Computed values

Calculations on Ni2HfSi (P6_3/mmc, #194) with r2SCAN yield an average interband contribution to Im(ε) in the 800–2500 nm range of 22.
With r2SCAN+rVV10, we obtain for CeTeSe (Immm, #71) a minimum cerium–selenium bond distance d_min of 2.90 Å and a dNN(Te–Te) of 2.94 Å.